Q: What does r²SCAN give for substitutional W on the Si site (WSi) in amorphous Si36.36O45.45N18.18 (mean over sites, Fermi level at the valence band's top, against bcc W and Si) (remark: the same calculation in HSE06 failed its lab check in oxides; a learned potential made the glass)?
A: The defect formation energy E_f in the +2 charge state is 2.98 eV, the defect formation energy E_f in the +1 charge state is 2.96 eV, the defect formation energy E_f in the 0 charge state is 4.68 eV and the defect formation energy E_f in the -1 charge state is 7.60 eV.

Task: estimate the r²SCAN result for amorphous Zr50Si31Al19 (remark: a learned potential made the glass; this method failed its lab check).
Answer: sum of electronic and vibrational thermal conductivities at 300 K 3.73 W/m·K, electronic contribution to the thermal conductivity at 300 K 3.24 W/m·K and lattice thermal conductivity at 300 K 0.49 W/m·K

Q: What does r²SCAN give for amorphous 79.5SiO2–14.5Ta2O5–6Sc2O3 (mol%) (remark: a learned potential made the glass)?
A: The E_form is -2.981 eV atom⁻¹.

Q: What does r²SCAN+rVV10 give for amorphous Nb73Ge27 oxide (remark: a learned potential made the glass)?
A: The density ρ is 3.90 g/cc.